Calculated properties

Within rev-vdW-DF2, Ta(CH3O)4(ads) → Ta(CH3O)3(ads) + CH3O(ads) on Al3Ta(110) with Al termination (remark: this method puts whole depositions too far uphill) is found to have a reaction energy (each species adsorbed separately) of 0.37 eV.
the reaction MoCp2Cl2* + Al(CH3)2* → MoCp2Cl* + Al(CH3)2Cl* on Mo(110) was studied in r²SCAN+rVV10//rev-vdW-DF2 (remark: this method puts whole depositions too far uphill), where its reaction energy (each species adsorbed separately) equals -3.05 eV.
the step N2H4* + Cl* → NH2NH* + HCl* on Ru(0001) with a preadsorbed Cl coverage of 6.9 nm⁻² (1.02 nm² cell) was studied in RPBE//rev-vdW-DF2 (remark: not checked against measurements; an adsorbed state may be short-lived), where its reaction energy (each species adsorbed separately) equals 0.44 eV.
Within optB88-vdW//rev-vdW-DF2, the decomposition of surface-bound SiHCl to surface-bound SiCl and hydrogen adatom on Ir(111) (remark: not checked against measurements) is found to have a reaction energy (each species adsorbed separately) of -0.69 eV.
Within rev-vdW-DF2//r²SCAN+rVV10, the reaction N-H* + MoO2(acac)2 → N-MoO2(acac)* + Hacac (MoO2(acac)2 = bis(acetylacetonato)dioxomolybdenum) at a full inhibitor layer of acetic acid (bound by AcOH + NH2* → C2H3O2* + NH3; 4.3 per nm²) on a-Si3N4 with 4.3 NH2/nm² and 4.3 NH/nm² (1.16 nm² cell) (remark: not checked against measurements; its edge-sharing tetrahedra may be unusually reactive; one patch of a glass that a learned potential made; the slab has a lower form) is found to have a reaction energy (from the separated reactants to the adsorbed products) of 0.26 eV and a reaction energy (from the separated reactants to the separated products) of 0.10 eV.
Within RPBE//rev-vdW-DF2, the surface reaction SiHI2* → SiI2* + H* on the Si-terminated IrSi(011) surface (axes b < a < c) (remark: not checked against measurements) is found to have a reaction energy (each species adsorbed separately) of -0.30 eV.
The etch step (*Si)2SiCl2 + Cl2(g) → (*Si)SiCl3 + *SiCl (Cl2 breaking the Si-Si back bond; once the site has reacted with 1 HCl) on (111) surface of silicon with one H atop every top-layer Si atom (1.15 nm² cell) was studied in r²SCAN+rVV10 (remark: not checked against measurements; a ligand bridges two atoms, which the equation doesn't show; other bonds change too), where its reaction energy (from the separated reactants to the product) equals -0.80 eV.
The reaction Hf(MeCp)2Me(OMe) → Hf(MeCp)2(OMe)* + Me* (Hf(MeCp)2Me(OMe) = methoxo(methyl)bis(methylcyclopentadienyl)hafnium) on bare cubic TaN(100), distorted (1.54 nm² cell) was studied in RPBE//r²SCAN+rVV10 (remark: not checked against measurements; a structure isn't fully relaxed; its electronic state is in doubt; the ideal slab's distortion is peculiar to this cell), where its reaction energy (from the separated reactants to the adsorbed products) equals 0.67 eV.
Within RPBE//rev-vdW-DF2, the decomposition of surface-bound CH2NH to surface-bound CH2N and hydrogen adatom on Pt(111) (remark: not checked against measurements) is found to have a reaction energy (each species adsorbed separately) of 0.26 eV.
Within r²SCAN+rVV10//rev-vdW-DF2, the reaction SiH3F* → SiH3* + F* on Si-terminated Mo5Si3(110) (remark: not checked against measurements) is found to have a reaction energy (each species adsorbed separately) of -0.07 eV.
the reaction Pt(Cp)* + H* → Pt* + CpH* on Si-terminated PtSi(011) (axes b < a < c) was studied in RPBE//rev-vdW-DF2 (remark: this method puts whole depositions too far uphill), where its reaction energy (each species adsorbed separately) equals 0.09 eV.
Within rev-vdW-DF2, the reaction cyclo[CH(SiCl)CHCHCHCH]* → (Cp)* + SiCl* on Si-terminated MnP-type RhSi(011) (axes b < a < c) (remark: not checked against measurements) is found to have a reaction energy (each species adsorbed separately) of 0.50 eV.
the reaction SiCl3* → SiCl2* + Cl* on Si-terminated CoSi2(111) was studied in RPBE//rev-vdW-DF2 (remark: not checked against measurements), where its reaction energy (each species adsorbed separately) equals 0.08 eV.
Within r²SCAN+rVV10, the reaction HfCpCl3 → Hf(C5H5)Cl2* + Cl* (HfCpCl3 = trichloro(cyclopentadienyl)hafnium) on native oxide of tungsten, modeled as amorphous WO3 with 4.1 OH per nm² (1.46 nm² cell) (remark: not checked against measurements; one patch of a glass that a learned potential made) is found to have a reaction energy (from the separated reactants to the adsorbed products) of -0.07 eV.
The reaction O-H* + MoOF4 → O-MoOF3* + HF on amorphous Ta2O5 with 4.7 OH/nm² (1.27 nm² cell) was studied in optB88-vdW//r²SCAN+rVV10 (remark: not checked against measurements; one patch of a glass that a learned potential made; the slab has a lower form), where its reaction energy (from the separated reactants to the adsorbed products) equals -1.82 eV, its reaction energy (from the separated reactants to the separated products) equals -1.11 eV and its desorption energy of the gaseous product equals 0.71 eV.
The reaction HfCl4 → HfCl4* (between the inhibitors) at a full inhibitor layer of (dimethylamino)trimethylsilane (bound by SiMe3(NMe2) → SiC5H14N* + ½ H2; 2.0 per nm²) on clean (110) surface of tungsten (1.48 nm² cell) was studied in optB88-vdW//r²SCAN+rVV10 (remark: not checked against measurements; the inhibitors move aside, over an unknown barrier), where its reaction energy (from the separated reactants to the adsorbed products) equals -1.50 eV.
the decomposition of surface-bound COOH to surface-bound COH and oxygen adatom on Co(0001) was studied in RPBE//rev-vdW-DF2 (remark: not checked against measurements), where its reaction energy (each species adsorbed separately) equals -0.26 eV.
Within optB88-vdW//rev-vdW-DF2, the reaction Mo(NH)Cl4* → MoNCl4* + H* on Mo/N-terminated β-Mo2N(001) (remark: this method puts whole depositions too far uphill) is found to have a reaction energy (each species adsorbed separately) of 0.31 eV.
SiFCH3* → CH3* + SiF* on Ni-terminated δ-Ni2Si(100) (lattice parameters b < a < c) was studied in RPBE//rev-vdW-DF2 (remark: not checked against measurements), where its reaction energy (each species adsorbed separately) equals 0.10 eV.
the bond-breaking step that turns adsorbed CHOH into adsorbed HCO plus hydrogen adatom on Ni/Si-terminated NiSi(111) was studied in rev-vdW-DF2 (remark: not checked against measurements), where its reaction energy (each species adsorbed separately) equals -1.19 eV.
The etch step (*O)3ZrF + HF(g) → (*O)2ZrF2···*OH (HF adding across the Zr-O back bond; Zr in place of the reacting Si atom) on SiO2(101) surface in the α-cristobalite phase with a silanol number of 4.9 OH/nm² (single silanols) (1.63 nm² cell) was studied in HSE06-D3(BJ)//r²SCAN+rVV10 (remark: not checked against measurements), where its reaction energy (from the separated reactants to the product) equals -0.78 eV and its reaction energy (from the separated reactants to the product, at the best site found) equals -1.24 eV.
The reaction Mo(NMe2)4 → Mo(NMe2)3* + NMe2* (Mo(NMe2)4 = tetrakis(dimethylamido)molybdenum) on bare C54-TiSi2(001) (1.57 nm² cell) was studied in r²SCAN+rVV10 (remark: not checked against measurements; a structure isn't fully relaxed; other bonds change too; the slab has a lower form), where its reaction energy (from the separated reactants to the adsorbed products, with the surface annealed) equals -4.07 eV.
CHNH2* dissociation to CHNH* + H* over Si-terminated HfSi(210) (lattice constants b < c < a) was studied in optB88-vdW//rev-vdW-DF2 (remark: not checked against measurements), where its reaction energy (each species adsorbed separately) equals 0.20 eV.
The reaction O-H* + Ru(tmm)(CO)3 → O-Ru(CO)3(tmm·H)* (Ru(tmm)(CO)3 = tricarbonyl(trimethylenemethane)ruthenium) on amorphous InGaZnO4 with 6.9 OH/nm² (1.16 nm² cell) was studied in HSE06-D3(BJ)//r²SCAN+rVV10 (remark: not checked against measurements; one patch of a glass that a learned potential made; the slab has a lower form), where its reaction energy (from the separated reactants to the adsorbed products) equals -0.69 eV.
Within optB88-vdW//rev-vdW-DF2, the elementary step CH2C* → CH2* + C* on Al-terminated θ-phase CuAl2(001) (remark: not checked against measurements) is found to have a reaction energy (each species adsorbed separately) of -0.18 eV.
Within RPBE//rev-vdW-DF2, CHC(C)NCHC(a) → CCHNCC(a) + CH(a) on the nickel (111) surface (remark: not checked against measurements) is found to have a reaction energy (each species adsorbed separately) of -0.27 eV.
Within r²SCAN+rVV10//rev-vdW-DF2, the reaction AlH2* → AlH* + H* on Cu(111) (remark: this method puts whole depositions too far uphill) is found to have a reaction energy (each species adsorbed separately) of -0.18 eV.
The reaction 2 Sb (top layer) → Sb2(g) + a dimer vacancy (desorption of a group V dimer) at the two atoms of one dimer (bare Sb and bare Sb) on clean Sb-terminated Ge(001)-(2×1) (2.56 nm² cell) was studied in HSE06-D3(BJ)//r²SCAN+rVV10 (remark: not checked against measurements; for the first to leave a perfect terrace), where its reaction energy (to the separated products) equals 5.92 eV.
the reaction Ir(C2H4)(Cp)* → Ir(Cp)* + C2H4* on Al/Ir-terminated IrAl(110) was studied in optB88-vdW//rev-vdW-DF2 (remark: this method puts whole depositions too far uphill), where its reaction energy (each species adsorbed separately) equals -0.46 eV.
Within rev-vdW-DF2, SiBrCl* → SiCl* + Br* on the Si-terminated tetragonal MoSi2(112) surface (remark: not checked against measurements; the surface itself rearranges) is found to have a reaction energy (each species adsorbed separately) of -0.29 eV.
Within optB88-vdW//rev-vdW-DF2, the elementary step *Al(N(CH3)2)2F → *Al(N(CH3)2)F + *N(CH3)2 over the Al–Rh-terminated RhAl (110) facet (remark: this method puts whole depositions too far uphill) is found to have a reaction energy (each species adsorbed separately) of 0.34 eV.
SiH2F(a) → SiH2(a) + F(a) on the Si-terminated (110) face of Mo3Si was studied in rev-vdW-DF2 (remark: not checked against measurements), where its reaction energy (each species adsorbed separately) equals 0.04 eV.